First-principles data

[PET-MAD-S 1.6 (machine-learned potential)] ordered Hf₁.₅Zr₀.₅N [No. 38], +1.2% uniaxial strain along [001]: ΔE vs. the undeformed cell = 2.078 meV atom⁻¹, σ (uniaxial, tension positive) = 3.411 GPa
[PET-OMAD-S (machine-learned potential)] NbO₂, two-dimensional crystal, +1.6% uniaxial strain along a shortest lattice vector: ΔE vs. the undeformed cell = 2.304 meV atom⁻¹, uniaxial membrane stress (negative in compression) = 1.896 N/m
[revTPSS] RhSb3 [Im-3], +1.2% biaxial strain in the (001) plane: ΔE vs. the undeformed cell = 4.646 meV atom⁻¹, ⟨σ∥⟩ (tension positive) = 2.458 GPa
[MACE-MPA-0 (machine-learned potential)] ordered In₀.₇₅Ga₀.₂₅Te₀.₅Se₀.₅ [No. 22], -1.5% biaxial strain in the (010) plane: ΔE vs. the undeformed cell = 2.387 meV atom⁻¹, ⟨σ∥⟩ (tension positive) = -0.856 GPa
[PET-OMat-S (machine-learned potential)] monoclinic WO3 [P21/c], -1% biaxial strain in the (001) plane (remark: doubtful): ΔE vs. the undeformed cell = 1.196 meV atom⁻¹, ⟨σ∥⟩ (tension positive) = -1.148 GPa
[r2SCAN+D3(BJ)-ATM] 1T-HfS₂ [No. 164], +2% uniaxial strain along [1-100], other dimensions held: ΔE vs. the undeformed cell = 4.125 meV atom⁻¹, σ (uniaxial, tension positive) = 2.886 GPa
[GFN1-xTB (tight binding)] ordered Sn₀.₂Si₀.₃Ge₀.₅ [No. 160], -4.5% uniaxial strain along [1-100]: ΔE vs. the undeformed cell = 11.55 meV atom⁻¹, σ (uniaxial, tension positive) = -3.137 GPa
[GGA-PBEsol] Cs₂AgSbCl₆ double perovskite [No. 225], +3% biaxial strain in the (001) plane: ΔE vs. the undeformed cell = 6.756 meV atom⁻¹, ⟨σ∥⟩ (tension positive) = 1.161 GPa
[PET-OMAD-S (machine-learned potential)] Ta₂W₃C₂N₃ [No. 156], +1% biaxial strain in the (0001) plane, other dimensions held: ΔE vs. the undeformed cell = 5.112 meV atom⁻¹, ⟨σ∥⟩ (tension positive) = 7.688 GPa
[SevenNet-l3i5 (machine-learned potential)] Ag₂Cu₂OS [No. 35], -2% uniaxial strain along [100] (remark: doubtful: it relaxed to a cell whose proportions differ from the given one's by over 8%): ΔE vs. the undeformed cell = 0.477 meV atom⁻¹, σ (uniaxial, tension positive) = -0.425 GPa
[GFN1-xTB (tight binding)] Ga3P2As [P-4m2], +2.25% uniaxial strain along [100], other dimensions held: ΔE vs. the undeformed cell = 4.093 meV atom⁻¹, σ (uniaxial, tension positive) = 2.479 GPa
[GGA-PBEsol] ordered InP₀.₇₅As₀.₂₅ [No. 8], +1% biaxial strain in the (010) plane, other dimensions held: ΔE vs. the undeformed cell = 2.368 meV atom⁻¹, ⟨σ∥⟩ (tension positive) = 1.451 GPa
[PET-OMAD-S (machine-learned potential)] AgY2Ge2 [P4/mbm], +2% biaxial strain in the (100) plane, other dimensions held: ΔE vs. the undeformed cell = 9.068 meV atom⁻¹, ⟨σ∥⟩ (tension positive) = 3.321 GPa
[GGA-PBEsol] PbSnSeTe [No. 123], -1% biaxial strain in the (001) plane: ΔE vs. the undeformed cell = 2.951 meV atom⁻¹, ⟨σ∥⟩ (tension positive) = -1.489 GPa
[GGA-PBEsol] GaAlO₃ [No. 8], +0.75% biaxial strain in the (001) plane: ΔE vs. the undeformed cell = 1.072 meV atom⁻¹, ⟨σ∥⟩ (tension positive) = 2.623 GPa
[PET-OMAD-S (machine-learned potential)] 8H-ZnS, +3% uniaxial strain along [0001]: ΔE vs. the undeformed cell = 6.391 meV atom⁻¹, σ (uniaxial, tension positive) = 3.584 GPa
[GGA-PBEsol] ScGa₂AlO₆ [No. 146], -2.25% biaxial strain in the (0001) plane: ΔE vs. the undeformed cell = 15.16 meV atom⁻¹, ⟨σ∥⟩ (tension positive) = -10.89 GPa
[r2SCAN+D3(BJ)-ATM] ZrSn₃S₈ [No. 166], +1.6% uniaxial strain along [0001], other dimensions held: ΔE vs. the undeformed cell = 1.646 meV atom⁻¹, σ (uniaxial, tension positive) = 1.397 GPa
[r²SCAN] ordered Si₀.₅Ge₀.₂₅Sn₀.₂₅ [No. 25], +3% biaxial strain in the (001) plane, other dimensions held: ΔE vs. the undeformed cell = 21.67 meV atom⁻¹, ⟨σ∥⟩ (tension positive) = 4.480 GPa
[r²SCAN] InBNSb [No. 156], +0.75% biaxial strain in the (11-20) plane (remark: doubtful: it includes the strain energy of another functional's geometry): ΔE vs. the undeformed cell = 0.501 meV atom⁻¹
[EAM (force field)] FePtNi [No. 156], +1.6% biaxial strain in the (11-20) plane: ΔE vs. the undeformed cell = 4.772 meV atom⁻¹, ⟨σ∥⟩ (tension positive) = 3.925 GPa
[GFN1-xTB (tight binding)] WMo₂S₆, two-dimensional crystal, +0.8% biaxial strain in its plane: ΔE vs. the undeformed cell = 1.425 meV atom⁻¹, average in-plane stress (tensile positive) = 0.912 N/m
[RPBE] RbCl [Pm-3m], +2.4% biaxial strain in the (110) plane, other dimensions held: ΔE vs. the undeformed cell = 3.913 meV atom⁻¹, ⟨σ∥⟩ (tension positive) = 0.560 GPa
[SevenNet-l3i5 (machine-learned potential)] LiAg2 [P2/m], +1.5% uniaxial strain along [010], other dimensions held: ΔE vs. the undeformed cell = 0.892 meV atom⁻¹, σ (uniaxial, tension positive) = 1.096 GPa